At the rev-vdW-DF2//r²SCAN+rVV10 level, (1-ethyl-1,4-cyclohexadiene)(ethylbenzene)ruthenium adsorbed on a full inhibitor layer of trimethoxy(propyl)silane (bound by Si(nPr)(OMe)3 + H* → SiC5H13O2* + CH4O; 2.8 per nm²), less one molecule per cell, on amorphous SiO$_{2}$ with 4.1 OH per 100 Å² of surface (1.45 nm² cell) (remark: not checked against measurements; one patch of a glass that a learned potential made; the slab has a lower form) shows a molecular adsorption energy (negative if bound) of -0.90 eV.